compound; space group; case; functional; remark; result
t-hafnium dioxide; -; +3% biaxial strain in the (110) plane, other dimensions held; GGA-PBE; -; "energy difference ΔE with respect to the unstrained lattice 23.10 meV/atom; average in-plane stress (tensile positive) 10.54 GPa"
HfZr2TiO8; No. 35; +1.6% biaxial strain in the (001) plane; GGA-PBE; -; "energy difference ΔE with respect to the unstrained lattice 5.925 meV/atom; average in-plane stress (tensile positive) 4.940 GPa"
Ta3S4; C2/m; +1% uniaxial strain along [100]; PET-OMat-S (machine-learned potential); -; "energy difference ΔE with respect to the unstrained lattice 0.726 meV/atom; uniaxial stress (tension positive) 1.321 GPa"
Mo4S3Se3Te2; No. 156; +1.6% biaxial strain in the (0001) plane; PBE+D3(BJ); -; "energy difference ΔE with respect to the unstrained lattice 6.490 meV/atom; average in-plane stress (tensile positive) 3.402 GPa"
Na2OsO4; No. 189; -3.6% biaxial strain in the (0001) plane, other dimensions held; MACE-MPA-0 (machine-learned potential); -; "energy difference ΔE with respect to the unstrained lattice 14.47 meV/atom; average in-plane stress (tensile positive) -5.575 GPa"
Ge5SSe2Te2; No. 8; -1.5% biaxial strain in the (001) plane; GGA-PBEsol; -; "energy difference ΔE with respect to the unstrained lattice 2.907 meV/atom; average in-plane stress (tensile positive) -1.260 GPa"
columbium (Nb); No. 229; +2% biaxial strain in the (001) plane, other dimensions held; GGA-PBEsol; doubtful; energy difference ΔE with respect to the unstrained lattice 15.31 meV/atom
Ca3SnI8; P3m1; -0.5% biaxial strain in the (0001) plane; DFT-LDA; -; "energy difference ΔE with respect to the unstrained lattice 0.227 meV/atom; average in-plane stress (tensile positive) -0.194 GPa"
Y3TiO6; No. 189; +2% biaxial strain in the (0001) plane, other dimensions held; MACE-MPA-0 (machine-learned potential); -; "energy difference ΔE with respect to the unstrained lattice 7.553 meV/atom; average in-plane stress (tensile positive) 3.359 GPa"
double perovskite caesium silver antimony chloride; No. 225; -3% uniaxial strain along [001]; GGA-PBE; -; "energy difference ΔE with respect to the unstrained lattice 2.372 meV/atom; uniaxial stress (tension positive) -0.844 GPa"
ordered In0.75Ga0.25P; No. 215; -2% uniaxial strain along [111]; GGA-PBEsol; -; "energy difference ΔE with respect to the unstrained lattice 3.572 meV/atom; uniaxial stress (tension positive) -2.340 GPa"
MnCoPt2; No. 47; -3.6% uniaxial strain along [100], other dimensions held; GGA-PBEsol; doubtful; energy difference ΔE with respect to the unstrained lattice 25.93 meV/atom
low quartz (silicon(IV) oxide); -; -2.4% uniaxial strain along [0001]; SevenNet-l3i5+D3(BJ) (machine-learned potential); -; "energy difference ΔE with respect to the unstrained lattice 2.327 meV/atom; uniaxial stress (tension positive) -2.462 GPa"
WMoTe4; P-6m2; +3% biaxial strain in the (0001) plane, other dimensions held; rev-vdW-DF2; doubtful; energy difference ΔE with respect to the unstrained lattice 20.87 meV/atom
D022 tantalum trialuminide; -; +1% uniaxial strain along [110]; EAM (force field); -; "energy difference ΔE with respect to the unstrained lattice 0.671 meV/atom; uniaxial stress (tension positive) 1.228 GPa"
Ti2HfO5; Cm; +2.4% biaxial strain in the (001) plane; DFT-LDA; doubtful: it includes the strain energy of another functional's geometry; energy difference ΔE with respect to the unstrained lattice 23.91 meV/atom
ScIrSi3; No. 107; +4.5% uniaxial strain along [110]; PET-OMat-S (machine-learned potential); -; "energy difference ΔE with respect to the unstrained lattice 9.873 meV/atom; uniaxial stress (tension positive) 4.127 GPa"
InGaO3; No. 148; +1% biaxial strain in the (0001) plane, other dimensions held; CHGNet 0.3.0 (machine-learned potential); -; "energy difference ΔE with respect to the unstrained lattice 2.636 meV/atom; average in-plane stress (tensile positive) 3.748 GPa"
ordered NiSi0.25Ge0.75; No. 6; +2% biaxial strain in the (001) plane; MACE-MPA-0 (machine-learned potential); -; "energy difference ΔE with respect to the unstrained lattice 6.123 meV/atom; average in-plane stress (tensile positive) 3.588 GPa"
Ti2CN; No. 59; +1.6% uniaxial strain along [100], other dimensions held; MACE-MPA-0 (machine-learned potential); -; "energy difference ΔE with respect to the unstrained lattice 4.289 meV/atom; uniaxial stress (tension positive) 8.612 GPa"
MgYAuPb; F-43m; +1% biaxial strain in the (001) plane; SevenNet-0 (machine-learned potential); -; "energy difference ΔE with respect to the unstrained lattice 0.239 meV/atom; average in-plane stress (tensile positive) 0.187 GPa"
VTaC2; No. 166; +2.25% uniaxial strain along [0001], other dimensions held; PET-OMat-S (machine-learned potential); -; "energy difference ΔE with respect to the unstrained lattice 7.623 meV/atom; uniaxial stress (tension positive) 10.44 GPa"
ordered Hg0.5Mg0.5S; No. 156; -2% uniaxial strain along [0001]; BLYP; -; "energy difference ΔE with respect to the unstrained lattice 2.195 meV/atom; uniaxial stress (tension positive) -1.256 GPa"
In2O3; P3121; +1% biaxial strain in the (11-20) plane, other dimensions held; MACE-MPA-0 (machine-learned potential); -; "energy difference ΔE with respect to the unstrained lattice 2.487 meV/atom; average in-plane stress (tensile positive) 3.047 GPa"
Co2NiCu2; No. 44; +1% biaxial strain in the (010) plane; EAM (force field); -; "energy difference ΔE with respect to the unstrained lattice 1.143 meV/atom; average in-plane stress (tensile positive) 1.566 GPa"
In2GaPAs2; No. 44; +1.5% biaxial strain in the (100) plane; GGA-PBE; -; "energy difference ΔE with respect to the unstrained lattice 4.217 meV/atom; average in-plane stress (tensile positive) 1.699 GPa"
Ti2TaAl3; Pmmm; +3% biaxial strain in the (100) plane, other dimensions held; SevenNet-0 (machine-learned potential); -; "energy difference ΔE with respect to the unstrained lattice 24.87 meV/atom; average in-plane stress (tensile positive) 7.450 GPa"
Sn2Si3CGe4; No. 160; +3% biaxial strain in the (0001) plane, other dimensions held; GFN1-xTB (tight binding); -; "energy difference ΔE with respect to the unstrained lattice 21.95 meV/atom; average in-plane stress (tensile positive) 4.925 GPa"
ZrMoCN; No. 164; +3% biaxial strain in the (0001) plane, other dimensions held; PET-MAD-S 1.6 (machine-learned potential); -; "energy difference ΔE with respect to the unstrained lattice 34.68 meV/atom; average in-plane stress (tensile positive) 15.23 GPa"
PtSi2C2Sn; No. 44; +2% uniaxial strain along [100]; GGA-PBE; -; "energy difference ΔE with respect to the unstrained lattice 4.835 meV/atom; uniaxial stress (tension positive) 5.276 GPa"
plumbous oxide (PbO); -; two-dimensional (2D) nanosheet, +1.5% biaxial strain in its plane; GGA-PBEsol; -; "energy difference ΔE with respect to the unstrained lattice 3.032 meV/atom; mean in-plane 2D stress (positive = tensile) 0.794 N/m"
Li2ScTaS4; No. 10; -1.5% uniaxial strain along [010]; PET-MAD-S 1.6 (machine-learned potential); -; "energy difference ΔE with respect to the unstrained lattice 1.734 meV/atom; uniaxial stress (tension positive) -2.161 GPa"